## bare Mo(110) versus α-cristobalite SiO2(101) with 4.9 single silanols per nm², initial uptake of MoO2Cl2 after the inhibitor (dimethylamino)trimethylsilane (100 Pa; a layer with a one-molecule gap in each cell wherever it stays), precursor partial pressure 10 Pa
transition-state theory on optB88-vdW//r2SCAN+rVV10 (no better than guessing on published processes) results
remark: r2SCAN+rVV10 missed its lab check on sticking probabilities; first steps on ideal surfaces, not a film's selectivity; this approach missed its lab check on selectivity; uptake on Mo(110) may be too high; uptake on hydroxylated cristobalite may be too high
log10 of the uptake rate on Mo(110) over that on hydroxylated cristobalite (250 °C): 5.0
log10 of the uptake rate on Mo(110) over that on hydroxylated cristobalite (400 °C): 5.0
log10 of the uptake rate on Mo(110) over that on hydroxylated cristobalite (550 °C): 5.0